{"compound": "monoclinic hafnium oxide", "space_group": "P21/c", "system": "hafnium-site tin (Sn_Hf), net spin 1 μB at charge +1 and 0 μB at charge 0", "method": "DD-r²SCAN", "remark": "the host also self-traps holes; from an extrapolated curve; such barriers missed their lab check, and real ones can be far lower", "classical hole capture barrier at charge 0 from the configuration coordinate diagram [eV]": 0.06, "activation barrier for capture of a hole at charge 0, Marcus model [eV]": 0.07}
{"compound": "quartz (silica)", "space_group": "P3221", "system": "silicon-site hafnium next to an interstitial hydrogen atom (Hf_Si–H_i), net spin 0 μB at charge +1 and 1 μB at charge 0", "method": "r²SCAN", "remark": "one charge is never the lowest (negative U); from an extrapolated curve; such barriers missed their lab check, and real ones can be far lower", "electron capture barrier E_b (classical, CCD, initial charge state q = +1) [eV]": 0.04}
{"compound": "CuAu-I ordered In0.5Ga0.5As", "space_group": "P-4m2", "system": "gallium-site iridium (Ir_Ga), net spin 1 μB at charge +1 and 2 μB at charge 0", "method": "HSE", "remark": "the spin is unsure; such barriers missed their lab check, and real ones can be far lower", "electron capture barrier E_b (classical, CCD, initial charge state q = +1) [eV]": 0.01, "Marcus barrier for electron capture in charge state +1 [eV]": 0.01, "activation barrier for capture of a hole at charge 0, Marcus model [eV]": 0.10}
{"compound": "sinoite (disilicon dinitride oxide)", "system": "vacant silicon site (Vac_Si), net spin 1 μB at charge -1 and 0 μB at charge -2, in a metastable form at charge -1", "method": "DD-r²SCAN", "remark": "one charge is never the lowest (negative U); from an extrapolated curve; such barriers missed their lab check, and real ones can be far lower", "classical hole capture barrier at charge -2 from the configuration coordinate diagram [eV]": 0.95}
{"compound": "diamond cubic Si", "space_group": "Fd-3m", "system": "interstitial Cd, net spin 1 μB at charge +1 and 0 μB at charge 0, in a metastable form at charge +1", "method": "HSE", "remark": "one charge is never the lowest (negative U); one vibration describes it poorly; such barriers missed their lab check, and real ones can be far lower", "classical hole capture barrier at charge 0 from the configuration coordinate diagram [eV]": 0.17}
{"compound": "ordered Hf0.5Zr0.5O2", "space_group": "Pc", "system": "vacant oxygen site (Vac_O), on the O site with 2 Hf + 2 Zr neighbours at a mean 2.19 Å, net spin 1 μB at charge +1 and 0 μB at charge 0, in a metastable form at charge +1", "method": "HSE", "remark": "such barriers missed their lab check, and real ones can be far lower", "electron capture barrier E_b (classical, CCD, initial charge state q = +1) [eV]": 0.21, "Marcus barrier for electron capture in charge state +1 [eV]": 0.17}
{"compound": "β-silicon nitride", "system": "nitrogen-site carbon (C_N), on the N site with 3 Si neighbours at a mean 1.73 Å, net spin 1 μB at charge 0 and 0 μB at charge -1, in a metastable form at charge -1", "method": "HISS", "remark": "such barriers missed their lab check, and real ones can be far lower", "electron capture barrier E_b (classical, CCD, initial charge state q = 0) [eV]": 1.90, "Marcus barrier for electron capture in charge state 0 [eV]": 1.94, "classical hole capture barrier at charge -1 from the configuration coordinate diagram [eV]": 1.48, "activation barrier for capture of a hole at charge -1, Marcus model [eV]": 1.30}
{"compound": "zinc-blende Si0.5Ge0.5", "system": "interstitial hydrogen atom (H_i), an ordered alloy, net spin 1 μB at charge 0 and 0 μB at charge -1", "method": "HSE", "remark": "one charge is never the lowest (negative U); from an extrapolated curve; such barriers missed their lab check, and real ones can be far lower", "electron capture barrier E_b (classical, CCD, initial charge state q = 0) [eV]": 1.56, "classical hole capture barrier at charge -1 from the configuration coordinate diagram [eV]": 0.02}
{"compound": "diamond-cubic germanium", "system": "substitutional niobium (Nb_Ge), net spin 1 μB at charge 0 and 2 μB at charge -1", "method": "DD-r²SCAN", "remark": "such barriers missed their lab check, and real ones can be far lower", "classical hole capture barrier at charge -1 from the configuration coordinate diagram [eV]": 0.02, "activation barrier for capture of a hole at charge -1, Marcus model [eV]": 0.02}
{"compound": "monoclinic ZrO2", "space_group": "P21/c", "system": "interstitial F, net spin 1 μB at charge 0 and 0 μB at charge -1, in a metastable form at charge -1", "method": "r²SCAN", "remark": "the host also self-traps holes; from an extrapolated curve; such barriers missed their lab check, and real ones can be far lower", "classical hole capture barrier at charge -1 from the configuration coordinate diagram [eV]": 0.02, "activation barrier for capture of a hole at charge -1, Marcus model [eV]": 0.04}
{"compound": "monoclinic gallium oxide", "system": "oxygen divacancy (Vac_O–Vac_O), on the O site with 3 Ga neighbours at a mean 1.91 Å and the O site with 3 Ga neighbours at a mean 1.87 Å, net spin 1 μB at charge +3 and 0 μB at charge +2, in a metastable form at charge +3", "method": "HSE", "remark": "one charge is never the lowest (negative U); the pair isn't bound at some charges; the host also self-traps holes; such barriers missed their lab check, and real ones can be far lower", "classical hole capture barrier at charge +2 from the configuration coordinate diagram [eV]": 0.04, "activation barrier for capture of a hole at charge +2, Marcus model [eV]": 0.06}
{"compound": "4H-silicon carbide", "space_group": "P63mc", "system": "silicon-site gallium next to a vacant carbon site (Ga_Si–Vac_C), on the hexagonal site of Si and the quasi-cubic site of C, net spin 1 μB at charge 0 and 0 μB at charge -1, in a metastable form at charge 0", "method": "DD-r²SCAN", "remark": "a lower electronic state was found; such barriers missed their lab check, and real ones can be far lower", "electron capture barrier E_b (classical, CCD, initial charge state q = 0) [eV]": 0.03, "Marcus barrier for electron capture in charge state 0 [eV]": 0.01, "activation barrier for capture of a hole at charge -1, Marcus model [eV]": 1.61}
{"compound": "alpha-alumina", "space_group": "R-3c", "system": "interstitial iridium atom (Ir_i), net spin 1 μB at charge +2 and 0 μB at charge +1", "method": "HSE", "remark": "from an extrapolated curve; such barriers missed their lab check, and real ones can be far lower", "classical hole capture barrier at charge +1 from the configuration coordinate diagram [eV]": 1.30}
{"compound": "c-boron nitride", "system": "nitrogen-site oxygen (O_N), net spin 0 μB at charge +1 and 1 μB at charge 0", "method": "r²SCAN", "remark": "one charge is never the lowest (negative U); the carrier changes its orbital on the way; from an extrapolated curve; such barriers missed their lab check, and real ones can be far lower", "electron capture barrier E_b (classical, CCD, initial charge state q = +1) [eV]": 0.13, "Marcus barrier for electron capture in charge state +1 [eV]": 0.13}
{"compound": "InGaZnO4", "space_group": "P2/m", "system": "Se on O's site, with its cations ordered, on the O site with 1 Ga + 3 In neighbours at a mean 2.15 Å, net spin 0 μB at charge +6 and 1 μB at charge +5, in a metastable form at charge +6", "method": "HSE", "remark": "it has rearranged away from the named sites; the same atoms are lower as another defect; a lower electronic state was found; one charge is never the lowest (negative U); an unsure charge correction; one vibration describes it poorly; such barriers missed their lab check, and real ones can be far lower", "classical hole capture barrier at charge +5 from the configuration coordinate diagram [eV]": 0.49}
{"compound": "wurtzite gallium nitride", "space_group": "P63mc", "system": "gallium-site boron next to a vacant gallium site (B_Ga–Vac_Ga), net spin 1 μB at charge -2 and 0 μB at charge -3", "method": "HISS", "remark": "such barriers missed their lab check, and real ones can be far lower", "electron capture barrier E_b (classical, CCD, initial charge state q = -2) [eV]": 0.07, "Marcus barrier for electron capture in charge state -2 [eV]": 0.08, "activation barrier for capture of a hole at charge -3, Marcus model [eV]": 1.13}
{"compound": "wurtzite ZnO", "space_group": "P63mc", "system": "interstitial N, net spin 2 μB at charge +1 and 1 μB at charge 0", "method": "r²SCAN", "remark": "from an extrapolated curve; such barriers missed their lab check, and real ones can be far lower", "electron capture barrier E_b (classical, CCD, initial charge state q = +1) [eV]": 0.18, "Marcus barrier for electron capture in charge state +1 [eV]": 0.17, "classical hole capture barrier at charge 0 from the configuration coordinate diagram [eV]": 0.02, "activation barrier for capture of a hole at charge 0, Marcus model [eV]": 0.01}
{"compound": "bixbyite indium oxide", "space_group": "Ia-3", "system": "oxygen-site phosphorus (P_O), net spin 1 μB at charge +4 and 0 μB at charge +3", "method": "HSE", "remark": "it has rearranged away from the named sites; one charge is never the lowest (negative U); one vibration describes it poorly; from an extrapolated curve; such barriers missed their lab check, and real ones can be far lower", "electron capture barrier E_b (classical, CCD, initial charge state q = +4) [eV]": 0.16}
{"compound": "hexagonal lanthanum oxide", "space_group": "P-3m1", "system": "lanthanum-site zirconium (Zr_La), net spin 0 μB at charge +1 and 1 μB at charge 0, in a metastable form at charge +1", "method": "HISS", "remark": "from an extrapolated curve; such barriers missed their lab check, and real ones can be far lower", "electron capture barrier E_b (classical, CCD, initial charge state q = +1) [eV]": 0.08, "Marcus barrier for electron capture in charge state +1 [eV]": 0.09}